formula & space group & system & functional & share of the lattice thermal conductivity that is tunnelling between modes at 300 K by the Boltzmann equation in r2SCAN, with one element's mass changed [%] & share of the heat-carrying phonons' scattering that is by four-phonon collisions at 300 K by the Boltzmann equation in r2SCAN, with one element's mass changed [%] & free path beyond which half of the heat is carried at 300 K by the Boltzmann equation in r2SCAN, with one element's mass changed [nm] & lattice thermal conductivity along a at 300 K by the Boltzmann equation in r2SCAN, with one element's mass changed [W/(m K)] & lattice thermal conductivity along b at 300 K by the Boltzmann equation in r2SCAN, with one element's mass changed [W/(m K)] & lattice thermal conductivity along c at 300 K by the Boltzmann equation in r2SCAN, with one element's mass changed [W/(m K)] \\
\hline
Al$_{2}$CuAsSe$_{2}$ & I$\bar{4}$m2 & temperature: 300, mass of: Al, mass: 70.0 & Boltzmann equation in r2SCAN, with Al's mass set to 70 & 1.17 & 15.0 & 126.5 & 10.20 & 10.20 & 5.79 \\